interstitial O near the interface of SiO2 on the polar faces of 4H-SiC, 2.2 Å into the 4H-SiC from interface 2, the C face, (000-1), of 4H-SiC against SiO2, bonded to 3 Si at charge +2, bonded to 1 C + 2 Si at charge -2
functional: HISS
remark: one site in one model; includes a wider rearrangement of the stack; involves a charge that breaks a bond of the interface's own; the defect moves or rebonds away from this site; its depth differs with its charge; the same calculation in HSE06 missed its lab check
transition level above valence band of 4H-SiC (+2/+1): 1.08 eV
transition level above valence band of 4H-SiC (+1/0): 2.02 eV

hydrogen interstitial (H_i) in the vicinity of the Al2O3–4H-SiC(0001) interface, 3.8 Å from interface 2 on the amorphous Al2O3 side, C face (000-1) of 4H-SiC, q = +1: 2 O bonds, q = -1: 1 O bonds
functional: DFT (r2SCAN)
remark: one site in one model; includes a wider rearrangement of the stack; involves a charge that breaks a bond of the interface's own; the H stays a proton, with its electrons on the stack's own atoms; the same calculation in HSE06 missed its lab check
transition level above valence band of 4H-SiC (+1/-1): 0.47 eV